DFT results

Formula	Symmetry	Theory	Atomic volume [Å^3/atom]
Zn$_3$ScCa$_2$	#65	r2SCAN	22.1